Simulation summary

Calculations on trigonal Cs2BiF6 (cesium bismuth fluoride) [P-3m1, No. 164] with vdW-DF3-opt1 yield a calculated band-gap energy of 0.0 eV.

With HSE06, we obtain for monoclinic La3NOS2 [C2/m, No. 12] a calculated band-gap energy of 3.0 eV.

Calculations on a two-dimensional structure of monoclinic SnHf2S5Se [Cm, No. 8] (1L) with HISS yield a calculated band-gap energy of 2.0 eV.

Calculations on a (10-11) film of Ta5Nb2Ni6 (about 8 Å thick (on the ordered crystal's own axes), with Ti for the outermost Nb) with HSE06 yield a calculated band-gap energy of 0.0 eV.

With HSE06, we obtain for the (100) surface of Mg2LaPt2 [I4/mmm] (8.1 Å film) a calculated band-gap energy of 0.0 eV.

With HISS, we obtain for a (100) slab of monoclinic intermetallic IrCo7Ni2 [C2/m, No. 12] (12.5 Å slab) a calculated band-gap energy of 0.0 eV.

With HISS, we obtain for the (100) surface of Rh2PtIn [I4/mmm] (8.0 Å film) a calculated band-gap energy of 0.0 eV.

Calculations on Zr3N4 [R-3m] with HSE06 yield a calculated band-gap energy of 2.0 eV. As measured, Zr3N4 (phase not stated) has a band gap of 2.2 eV (approximate value).